crystal  symmetry  system  functional  remark  result  experiment
NaH6TeO6F  R3, No. 146  uniaxial strain ε = -2.4% along [0001]  HSE06@PBE  -  computed Eg (direct) 5.713 eV  -
CdAuP3  C2/m  -3% biaxial strain in the (010) plane  PBE+D3(BJ)  -  density of states at the Fermi level 0.226 states/eV per atom  -
Ti2LaSbO6  Cm, No. 8  -  GGA-PBEsol  -  crystallographic density Dx 6.100 g/cm3; average nearest-neighbor distance 1.997 Å; a-axis lattice constant 5.710 Å; b 5.476 Å; c-axis lattice parameter 7.913 Å; cell angle beta (conventional cell) 95.47 deg  -
Ni4Co2PtMn  Pmm2, No. 25  with the lattice vectors of MnFeCo2Ni4  GGA-PBEsol  -  average nearest-neighbor distance 2.421 Å; average Pt-site bond length (12 nearest neighbors) 2.503 Å  -
PdCoFe2  Pmmm, No. 47  -  GGA-PBEsol  -  maximum distance from Co to its first-shell neighbors 2.946 Å  -
GaIn3Te2Se2  -  sheet  SCAN  doubtful  EA 4.3 eV  -
CoNi3Si8  Pmmm  +0.75% biaxial strain in the (001) plane  r²SCAN  -  volume per atom 13 Å³ per atom  -
SnSi5C6  P3m1, No. 156  -  GFN1-xTB (tight binding)  without LO-TO splitting  maximum zone-center phonon frequency (no LO-TO splitting) 881 cm⁻¹  -
cubic perovskite SnPbO3  -  -  GGA-PBEsol  -  wavenumber of the lowest-lying optical phonon at the Brillouin zone centre (negative if imaginary) -114.5 cm⁻¹  -
AlB2-type HfB2  P6/mmm, No. 191  at p = 4 GPa  PBE+SOC  -  near-Fermi-level density of states (DOS, window half-width ≈ 0.2 eV) 0.098 states/eV per atom  -
ferroelectric NaNO2  -  strained +1.5% in shear between [001] and [100]  GGA-PBEsol  -  wavenumber of the lowest-lying optical phonon at the Brillouin zone centre (negative if imaginary) 129.1 cm⁻¹; ε∞ (isotropic average) 2.281; long-wavelength refractive index n∞ averaged over polarisation directions 1.510  unstrained NaNO2 (Imm2): refractive index = 1.4125 (single crystal, at 576.2 nm, middle principal value)
Zn2GaAl3O8  Cm  on the lattice of Zn2InAl3O8  GGA-PBE  -  average nearest-neighbor distance 1.946 Å; average Ga-site bond length (6 nearest neighbors) 2.108 Å  -
ordered PdTe0.5Se1.5  P21, No. 4  +2.4% biaxial strain in (010), no Poisson relaxation  GGA-PBEsol  -  average nearest-neighbor distance 2.559 Å; minimum first-shell distance around Se 2.472 Å; maximum distance from Se to its first-shell neighbors 2.717 Å  -
Al2GaIn4P7  R3m, No. 160  -  GGA-PBEsol  -  E_form -0.3 eV per atom  -
TiHfCSi  R3m, No. 160  -  GGA-PBE  -  computed bandgap energy 0.0 eV  -
VCuCl2F  P2/m  -  PET-OMat-S (machine-learned potential)  -  volume per atom 19 Å³ per atom  -
ordered InAs0.75P0.25  P-43m, No. 215  -  r²SCAN  -  E_form -0.4 eV per atom  -
BiVS4  P-6m2  -  DFT-LDA  -  near-Fermi-level density of states (DOS, window half-width ≈ 0.2 eV) 0.750 states/eV per atom; spin polarisation of the electronic states near the Fermi level -27.81 %; maximum local spin moment 0.725 Bohr magnetons  -
Cu4In3GaO8  P2/m  at 6 GPa  r2SCAN0  -  computed bandgap energy 2.9 eV  -
Pb2Ag2Au  Cmce, No. 64  -  GGA-PBE  -  computed bandgap energy 0.0 eV  -
ordered Si0.5Ge0.5  P3m1, No. 156  uniaxial strain ε = +1.5% along [0001]  PW91  -  strain energy Es 2.617 meV per atom; σ_uniaxial (tensile > 0) 2.507 GPa  -
NiSi  Pmmn  +3.6% biaxial strain in the (001) plane, other dimensions held  PW91  -  near-Fermi-level density of states (DOS, window half-width ≈ 0.2 eV) 0.315 states/eV per atom; Fermi-surface average of vF 5.503 10⁵ m/s; strain energy Es 32.98 meV per atom; mean in-plane stress σ∥ (positive = tensile) 11.64 GPa  -
HfSi3O8  Fmm2  -  GGA-PBEsol  -  a-axis lattice constant 5.462 Å; b 12.96 Å; c-axis lattice parameter 13.86 Å; crystallographic density Dx 2.646 g/cm3; average nearest-neighbor distance 1.642 Å; minimum first-shell distance around Si 1.613 Å  -
Mo2W  P-3m1, No. 164  uniaxial strain ε = +3% along [0001]  EAM (force field)  -  strain energy Es 13.47 meV per atom; σ_uniaxial (tensile > 0) 8.878 GPa  -